1. RhSbO<sub>4</sub> (Cmmm): r²SCAN onset of interband transitions 1.89 eV, α<sub>s</sub> (opaque sample) 80 %, visible light transmittance of a 10 nm film 75 %, spectral width of the hyperbolic regime 0.00 eV, average imaginary part of the interband relative permittivity (800–2500 nm) 0.08
2. La2YP3 (P-3m1): r²SCAN+rVV10 onset of interband transitions 0.34 eV, α<sub>s</sub> (opaque sample) 65 %, visible light transmittance of a 10 nm film 45 %, spectral width of the hyperbolic regime 0.00 eV, average imaginary part of the interband relative permittivity (800–2500 nm) 9.4
3. BaBi4O6Cl2 (I4/mmm): r²SCAN+rVV10 onset of interband transitions 0.96 eV, α<sub>s</sub> (opaque sample) 81 %, visible light transmittance of a 10 nm film 81 %, spectral width of the hyperbolic regime 0.00 eV, average imaginary part of the interband relative permittivity (800–2500 nm) 0.81
4. WMoTeSeS<sub>2</sub> (P3m1): r²SCAN+rVV10 onset of interband transitions 1.05 eV, α<sub>s</sub> (opaque sample) 61 %, visible light transmittance of a 10 nm film 35 %, spectral width of the hyperbolic regime 0.00 eV, average imaginary part of the interband relative permittivity (800–2500 nm) 1.9
5. LaCrAs<sub>2</sub> (R-3m): r²SCAN onset of interband transitions 0.52 eV, α<sub>s</sub> (opaque sample) 53 %, visible light transmittance of a 10 nm film 27 %, spectral width of the hyperbolic regime 0.00 eV, average imaginary part of the interband relative permittivity (800–2500 nm) 15
6. CaZnBi (C2/m): r²SCAN+rVV10 onset of interband transitions 0.43 eV, α<sub>s</sub> (opaque sample) 53 %, visible light transmittance of a 10 nm film 20 %, spectral width of the hyperbolic regime 0.00 eV, average imaginary part of the interband relative permittivity (800–2500 nm) 6.0
7. Ag<sub>6</sub>SiO<sub>4</sub>(SeO<sub>4</sub>) (I4<sub>1</sub>/amd): r²SCAN onset of interband transitions 1.35 eV, α<sub>s</sub> (opaque sample) 82 %, visible light transmittance of a 10 nm film 80 %, spectral width of the hyperbolic regime 0.00 eV, average imaginary part of the interband relative permittivity (800–2500 nm) 0.45
8. Li3SmSb2 (P-3m1): r²SCAN onset of interband transitions 1.01 eV, α<sub>s</sub> (opaque sample) 59 %, visible light transmittance of a 10 nm film 34 %, spectral width of the hyperbolic regime 0.00 eV, average imaginary part of the interband relative permittivity (800–2500 nm) 3.8
9. NbPo<sub>2</sub> (R3m): r²SCAN+rVV10 onset of interband transitions 0.33 eV, α<sub>s</sub> (opaque sample) 60 %, visible light transmittance of a 10 nm film 36 %, spectral width of the hyperbolic regime 0.00 eV, average imaginary part of the interband relative permittivity (800–2500 nm) 9.6
10. Ag<sub>2</sub>CdGeO<sub>4</sub> (I-4): r²SCAN onset of interband transitions 1.96 eV, α<sub>s</sub> (opaque sample) 83 %, visible light transmittance of a 10 nm film 83 %, spectral width of the hyperbolic regime 0.00 eV, average imaginary part of the interband relative permittivity (800–2500 nm) 0.26
11. Ag6CrSiO8 (I4_1/amd): r²SCAN onset of interband transitions 1.57 eV, α<sub>s</sub> (opaque sample) 77 %, visible light transmittance of a 10 nm film 65 %, spectral width of the hyperbolic regime 0.00 eV, average imaginary part of the interband relative permittivity (800–2500 nm) 0.33
12. Ba<sub>2</sub>AgSb<sub>2</sub> (C2/m): r²SCAN+rVV10 onset of interband transitions 0.87 eV, α<sub>s</sub> (opaque sample) 60 %, visible light transmittance of a 10 nm film 29 %, spectral width of the hyperbolic regime 0.00 eV, average imaginary part of the interband relative permittivity (800–2500 nm) 3.1